Task: estimate the r²SCAN+rVV10 result for S at the coincidence interface of Mo(110) with two sheets of graphene (substitution at the most open Mo site, coverage one solute per 1.12 nm², 16:22 surface-cell coincidence, twist 6.2°, graphene strained -0.1%/-2.6%) (remark: not checked against measurements; an idealized interface, with no sites tried inside the graphene).
Answer: segregation energy from a substitutional site in bulk Mo (negative if bound) -2.74 eV

Task: estimate the DFT (r2SCAN) result for Br solute at the Σ5(210)[001] STGB in bcc Mo (most stable interstitial segregation site, A = 0.89 nm² per solute atom) (remark: this method missed its lab check).
Answer: segregation energy from a substitutional site in bulk Mo (negative if bound) -0.93 eV

Q: What does DFT (r2SCAN) give for Ru at the coincidence interface of Mo(110) with N-terminated TiN(111) (one solute atom per 0.98 nm², matched at 14:13 surface cells, rotated by 0.8°, TiN strained by 0.2% and -2.7%) (remark: not checked against measurements; an idealized interface, with no sites tried inside the TiN)?
A: The segregation energy from a substitutional site in bulk Mo (negative if bound) (most stable site) is -0.61 eV.

Task: estimate the DFT (r2SCAN) result for interfacial Cu at coincident Mo(110)/3C-SiC(111) (Si-terminated) (solute replacing Mo, d = 1.0 Å from the interface plane, solute density 1/0.84 nm⁻², coincidence cell 6:5, twist 19.5°, ε(SiC) = 2.3%, 0.2%) (remark: not checked against measurements; an idealized interface, with no sites tried inside the SiC).
Answer: segregation energy from a substitutional site in bulk Mo (negative if bound) -0.42 eV

Q: What does DFT (r2SCAN) give for Cu at the coincidence interface of Mo(110) with N-terminated WC-type TaN(0001) (one solute atom per 1.05 nm², matched at 15:14 surface cells, rotated by 0.4°, TaN strained by 1.4% and -0.7%) (remark: not checked against measurements; an idealized interface, with no sites tried inside the TaN)?
A: The segregation energy from a substitutional site in bulk Mo (negative if bound) (most stable site) is -0.44 eV.

Task: estimate the RPBE result for bismuth at the coincidence-lattice interface of molybdenum (110) with the aluminum-terminated (0001) face of α-phase Al2O3 (area per solute 0.77 nm², supercell with 11:4 surface cells, rotation angle 7.1°, in-plane strains in Al2O3 of 2.4% and -3.9%) (remark: not checked against measurements; an idealized interface, with no sites tried inside the Al2O3; the cell's two interfaces act on each other across the thin layer).
Answer: segregation energy from a substitutional site in bulk Mo (negative if bound) (most stable site) -1.89 eV

Q: What does RPBE give for Ag at the Mo(110)/N-terminated wurtzite AlN(000-1) coincidence interface (area per solute 0.84 nm², supercell with 6:5 surface cells, rotation angle 19.5°, in-plane strains in AlN of 1.4% and -0.6%) (remark: not checked against measurements; an idealized interface, with no sites tried inside the AlN)?
A: The segregation energy from a substitutional site in bulk Mo (negative if bound) (most stable site) is -1.06 eV.

Q: What does DFT (r2SCAN) give for Zr at the coincidence interface of Mo(110) with β-Si3N4(0001) (most stable interstitial site, one solute atom per 1.05 nm², matched at 15:2 surface cells, rotated by 19.5°, Si3N4 strained by 3.6% and 1.5%) (remark: not checked against measurements; an idealized interface, with no sites tried inside the Si3N4)?
A: The segregation energy from a substitutional site in bulk Mo (negative if bound) is -1.40 eV.